DFT results

bare NiSi(010), in the setting Pnma, whose b is the shortest axis, C atom (bonded to 3 H and Al) of intact adsorbed AlMe2Cl, coverage 0.89 per nm² | r²SCAN ΔSCF on r²SCAN+rVV10 geometries (remark: not checked against measurements; the thin slab distorts; the surface is metastable, as it has a lower form; at best metastable, as a reacted form is lower) | C 1s core-level shift with respect to C bound to 3 H and Al in gaseous dimethylaluminum chloride, after addition of the adsorbate-free surface work function -1.63 eV | initial-state part of the C 1s shift (relative to C bonded to 3 H and Al in gaseous AlMe2Cl, after adding the adsorbate-free surface's work function) 0.22 eV | final-state (screening) part of the C 1s shift (relative to C bonded to 3 H and Al in gaseous AlMe2Cl, after adding the adsorbate-free surface's work function) -1.85 eV
Ru(0001), with a full layer of H in fcc hollows, C atom (in C7H20NSi, which has no bond to the surface; bonded to 3 H and Si; C-Si 1.85 Å; one of 2 alike) of reacted SiMe3(NEt2) (turned into C7H20NSi (with H from the slab, with no bond to the surface)), coverage 0.99 per nm² | r²SCAN ΔSCF on r²SCAN+rVV10 geometries (remark: not checked against measurements; other products may be lower; the hole is probably overscreened in this small cell; a charge-transfer final state, so the main line may lie higher) | core-level C 1s binding-energy shift (relative to C bonded to 3 H and Si in gaseous SiMe3(NEt2), after adding the adsorbate-free surface's work function) 0.97 eV | final-state (screening) part of the C 1s shift (relative to C bonded to 3 H and Si in gaseous SiMe3(NEt2), after adding the adsorbate-free surface's work function) -1.42 eV
amorphous Al2O3 with 7.2 OH per nm², C atom (bonded to 3 H and C) of intact adsorbed BuNH2, coverage 0.90 per nm² | PBEsol ΔSCF on r²SCAN+rVV10 geometries (remark: not checked against measurements; one small patch, and a learned potential made the glass; the surface is metastable, as it has a lower form) | core-level C 1s binding-energy shift (relative to C bonded to 3 H and C in gaseous BuNH2) -0.47 eV
α-cristobalite SiO<sub>2</sub>(101) surface with 2.4 OSi(CH3)3 and 2.4 OH groups per nm², C atom (bonded to 3 H and Al; one of 2 alike) of intact adsorbed AlMe2(OiPr), coverage 0.61 per nm² | r²SCAN ΔSCF on r²SCAN+rVV10 geometries (remark: not checked against measurements; one of several forms of this termination) | C 1s core-level shift with respect to C bound to 3 H and Al in gaseous dimethylaluminum isopropoxide -2.13 eV | initial-state part of the C 1s shift (relative to C bonded to 3 H and Al in gaseous AlMe2(OiPr)) -1.02 eV | final-state (screening) part of the C 1s shift (relative to C bonded to 3 H and Al in gaseous AlMe2(OiPr)) -1.11 eV
β-trisilicon tetranitride, C<sub>Si</sub>–Mg<sub>Si</sub> pair, charge 0, atom: C with 3 N at 1.32 to 1.42 Å, part of the defect | HSE06 ΔSCF on r²SCAN geometries (remark: such values missed their lab check) | C 1s core-level shift with respect to C_Si in the 0 charge state -0.91 eV
amorphous HfO<sub>2</sub> with a surface OH density of 6.7 nm⁻², C atom (bonded to H, O and C, and to O of the surface) of intact adsorbed butanal, coverage 0.84 per nm² | PBEsol ΔSCF on r²SCAN+rVV10 geometries (remark: not checked against measurements; one small patch, and a learned potential made the glass; a bond of the surface opens) | core-level C 1s binding-energy shift (relative to C bonded to H, O and C in gaseous butanal) -1.35 eV
HfZrO4 (space group Pc), C on O's site next to interstitial H, polar orthorhombic phase, Hf and Zr in alternate (001) planes, charge +3, on the O site with 2 Zr at 2.04 to 2.16 Å and 1 Hf at 2.13 Å, atom: C with 1 H at 1.09 Å, 2 O at 1.45 to 1.46 Å, 1 Hf at 2.22 Å and 2 Zr at 2.54 to 2.65 Å, part of the defect | r²SCAN ΔSCF (remark: such values missed their lab check) | C 1s core-level shift with respect to C_O in the -2 charge state 7.39 eV | initial-state contribution to the C 1s core-level shift relative to substitutional C on the O site in charge state -2 6.40 eV | final-state screening term in ΔE<sub>B</sub>(C 1s) relative to C_O(q = -2) 0.99 eV
clean monoclinic ZrO<sub>2</sub>(-111) slab, C atom (in C9H24HfN3; bonded to 3 H and N; one of 3 alike) of the adsorbed product of the step Hf(NEtMe)4 → Hf(NEtMe)3* + NEtMe*, coverage 0.75 per nm² | PBEsol ΔSCF on r²SCAN+rVV10 geometries (remark: not checked against measurements; the product may have lower forms) | binding-energy offset of the C 1s photoemission line from that of C bonded to one N and 3 H in Hf(NMeEt)4 gas -0.17 eV
nitrided SiO<sub>2</sub> on the 4H-SiC{0001} faces, C atom (bonded to 4 Si at 1.87 to 1.93 Å; 1.9 Å from the defect's centre; 1.3 Å into the 4H-SiC from the interface at the Si face (0001) of 4H-SiC) at a Si dangling bond (backed by three C) (charge 0; spin moment 1 μB; 0.7 Å into the 4H-SiC from the interface at the Si face (0001) of 4H-SiC) in a stack | PBEsol ΔSCF on HSE06 geometries (remark: atoms' shifts narrowly missed their lab check; one small model of the interface; the mean of any spin-split line) | C 1s core-level shift (CLS) referenced to the average binding energy inside the 4H-SiC with the defect absent 0.27 eV
zinc-blende GaAs (space group F-43m), C on As's site next to a vacancy of As, charge 0, atom: C with 4 Ga at 1.98 to 2.07 Å, part of the defect | HSE06 ΔSCF on r²SCAN geometries (remark: such values missed their lab check; one k-point can split like atoms by about 0.3 eV) | C 1s core-level shift with respect to C_As in the -1 charge state 0.37 eV
pristine Mo(110), C atom (bonded to H, 2 C and Hf; C-C 1.42 to 1.47 Å, C-Hf 2.47 Å) of intact adsorbed HfCp2Me2, coverage 0.89 per nm² | r²SCAN ΔSCF on r²SCAN+rVV10 geometries (remark: not checked against measurements; partly dissociated, with a bond stretched by over 18%; at best metastable, as a reacted form is lower) | core-level C 1s binding-energy shift (relative to C bonded to H, 2 C and Hf in gaseous HfCp2Me2, after adding the adsorbate-free surface's work function) -1.45 eV | initial-state part of the C 1s shift (relative to C bonded to H, 2 C and Hf in gaseous HfCp2Me2, after adding the adsorbate-free surface's work function) 0.99 eV | final-state (screening) part of the C 1s shift (relative to C bonded to H, 2 C and Hf in gaseous HfCp2Me2, after adding the adsorbate-free surface's work function) -2.44 eV
Si0.5Ge0.5(100), with OH on each dimer's Si and H on its Ge, on alternate sides of the row, C atom (in C5H8O2; bonded to O and 2 C, and to Ge of the surface) of reacted acetylacetone (enol) (inserted into a surface Ge-Si bond), coverage 0.82 per nm² | HSE06 ΔSCF on r²SCAN+rVV10 geometries (remark: not checked against measurements; one random arrangement of the alloy; other products may be lower) | C 1s core-level binding energy shift ΔE<sub>B</sub> referenced to C bonded to O and 2 C in the free Hacac molecule (1.25, 1.43 and 1.50 Å from its heavy neighbors) -2.52 eV
bare TiN(100) surface, C atom (bonded to 2 H and 2 C; one of 2 alike) of intact adsorbed 3-hexyne, coverage 0.86 per nm² | RPBE ΔSCF on r²SCAN+rVV10 geometries (remark: not checked against measurements; a bond of the surface opens; the hole is probably overscreened in this small cell) | core-level C 1s binding-energy shift (relative to C bonded to 2 H and 2 C in gaseous hexyne, after adding the adsorbate-free surface's work function) -2.93 eV
bare InP(110) surface, C atom (bonded to 3 H and C; one of 2 alike) of intact adsorbed acetylacetone (enol), coverage 0.68 per nm² | r²SCAN ΔSCF on r²SCAN+rVV10 geometries (remark: not checked against measurements) | shift in carbon 1s binding energy from that of carbon bonded to 3 H and one C and lying 1.50 Å from its heavy neighbour in gaseous acetylacetone (Hacac) -0.43 eV | initial-state part of the C 1s shift (relative to C bonded to 3 H and C in gaseous Hacac, 1.50 Å from its heavy neighbour) 1.05 eV | final-state (screening) part of the C 1s shift (relative to C bonded to 3 H and C in gaseous Hacac, 1.50 Å from its heavy neighbour) -1.48 eV
pristine Ir(111), C atom (bonded to 2 O and C) of intact adsorbed EtCOOH, coverage 0.98 per nm² | PBEsol ΔSCF on r²SCAN+rVV10 geometries (remark: not checked against measurements) | C 1s core-level shift vs. C bonded to 2 O and C in gaseous propanoic acid (adsorbate-free surface work function added) -1.73 eV
pristine Rh(111), C atom (bonded to 2 H and 2 C; one of 2 alike) of intact adsorbed Ru(EtCp)2, coverage 1.01 per nm² | RPBE ΔSCF on r²SCAN+rVV10 geometries (remark: not checked against measurements; partly dissociated, with a bond stretched by over 18%) | core-level C 1s binding-energy shift (relative to C bonded to 2 H and 2 C in gaseous Ru(EtCp)2, after adding the adsorbate-free surface's work function) -0.46 eV
amorphous InGaZnO<sub>4</sub> with a surface OH density of 6.9 nm⁻², C atom (bonded to 3 H and N; one of 8 alike) of intact adsorbed Zr(NMe2)4, coverage 0.86 per nm² | PBEsol ΔSCF on r²SCAN+rVV10 geometries (remark: not checked against measurements; one small patch, and a learned potential made the glass; the surface is metastable, as it has a lower form; at best metastable, as a reacted form is lower) | C 1s core-level shift relative to C bonded to 3 H and N in gas-phase Zr(NMe2)4 -0.47 eV
bare RuAl(110), C atom (bonded to H and 2 C) of intact adsorbed aniline, coverage 1.00 per nm² | RPBE ΔSCF on r²SCAN+rVV10 geometries (remark: not checked against measurements) | ΔE<sub>B</sub>(C 1s) with Φ of the adsorbate-free surface added, referenced to the C site in gaseous PhNH2 bonded to H and 2 C at heavy-atom distances of 1.39 and 1.40 Å -0.88 eV
bare Si(100) slab with p(2×2) dimer buckling, C atom (in C2H5O; bonded to 2 H, O and C) of reacted Si(OEt)4 (split into C6H15O3Si (on Si) and C2H5O (on Si)), coverage 0.85 per nm² | r²SCAN ΔSCF on r²SCAN+rVV10 geometries (remark: not checked against measurements; other products may be lower) | core-level C 1s binding-energy shift (relative to C bonded to 2 H, O and C in gaseous Si(OEt)4) -0.40 eV | initial-state part of the C 1s shift (relative to C bonded to 2 H, O and C in gaseous Si(OEt)4) 1.28 eV | final-state (screening) part of the C 1s shift (relative to C bonded to 2 H, O and C in gaseous Si(OEt)4) -1.68 eV